DFT results

Compound & System & Functional & Net spin on all the Au atoms [electrons] & Net spin on all the Si atoms [electrons] & Net spin on all the Te atoms [electrons] \\
\hline
Si & Au at a substitutional site next to Te at a substitutional site, q = 0, S = 1/2, approximate Cs symmetry & DD-PBE0 on HSE06 geometries & 0.18 & 0.81 & 0.01 \\